Compound  Symmetry  Method  Lowest zone-center optical phonon frequency (negative if imaginary) [1/cm]
orthorhombic NbV2Sn  Ama2  PET-MAD-S 1.6 (machine-learned potential)  73.30
Sc3As2Te  P63/mmc  PET-OMat-S (machine-learned potential)  56.82
cubic Ag2CaGe  Fm-3m  DFT-PBEsol  80.65
trigonal Cu5Pt7  P3m1  PET-OMat-S (machine-learned potential)  -30.79
monoclinic ScTaMo4  C2/m  PET-OMat-S (machine-learned potential)  115.7
tetragonal Ga7P5As2  I-4m2  MACE-MPA-0+D3(BJ) (machine-learned potential)  53.14
Hg2SnGeSb3P  P1  PET-MAD-S 1.6 (machine-learned potential)  20.39
tetragonal Ca3RuFe2O9  P4/mmm  SevenNet-0 (machine-learned potential)  -47.30